Calculated properties

reaction of adsorbed RhCl(PF3)2 with adsorbed BH2 to form adsorbed Rh(PF3)2 and BH2Cl on Rh(111) | optB88-vdW//rev-vdW-DF2 (remark: this method puts whole depositions too far uphill) | reaction energy for separately adsorbed reactants and products 0.36 eV
gas-phase reaction TaF5 + H2O → TaF4(OH) + HF | CCSD(T)//PBE0-D3(BJ) (remark: not checked against measurements; the saddle lies below the separated products; the barrier from the reactants' complex may be much higher) | ΔH^‡ at 298 K for one step, referenced to isolated reactants 1.9 kJ/mol
lone Ru adatom on the Sb-alloyed W(110) surface, with Sb in 25% of top-layer sites | transition-state theory on RPBE with r²SCAN+rVV10's prefactor (remark: not checked against measurements; the adatom is metastable, as it's lower once it enters or rearranges the surface; the adatom is partly embedded, or the surface buckles under it; the added element's arrangement is assumed; the prefactor is assumed, and may be tenfold off; only a scale, as the barrier is under 3 kT) | adatom-surface atom exchange rate per path at 250 °C 1.6e+11 s⁻¹ | adatom-surface atom exchange rate per path at 400 °C 2.8e+11 s⁻¹
otherwise hydrogen-covered, 2×1-reconstructed (001) surface of silicon, reaction SiH2Br2(g) → SiH2Br* + Br* (dissociative adsorption) at the two atoms of one dimer (bare Si and bare Si), in-plane supercell area of 2.36 nm² | r²SCAN+rVV10 | surface-normal dipole of the simulation cell at the TS minus that of the surface before reaction (positive outwards) 0.06 e Å | q_Hirshfeld(reacting Br) at the TS 0.08 e | change in the cell's outward dipole (with the products adsorbed, from the surface before the step) -0.20 e Å